First-principles data

We ran PBEsol with spin–orbit coupling on tetragonal Sr2PdPt3Al4 [P-4m2] and found that its ωp (E ∥ a) is 4.6 eV and its ωp (E ∥ c) is 3.1 eV.
We ran PBEsol with spin–orbit coupling on orthorhombic HfAsS [Immm] and found that its plasma energy ħω_p is 1.6 eV, its root-mean-square Fermi velocity is 0.39 ×10⁶ m/s, its logarithmic average phonon frequency ω_log is 16 meV, its root-mean-square phonon energy ħω_2 weighted by electron–phonon coupling is 20 meV, its λ⟨ω²⟩ is 69 meV² and its λ-weighted median phonon energy is 15 meV.
We ran r2SCAN meta-GGA on trigonal Zr3CN2 [P-3m1] and found that its ωp (E ∥ a) is 7.2 eV and its ωp (E ∥ c) is 7.0 eV.
When tetragonal CoNiSi4 [P4/mmm] is calculated with r2SCAN meta-GGA, the ωp (E ∥ a) is 6.0 eV and the ωp (E ∥ c) is 5.6 eV.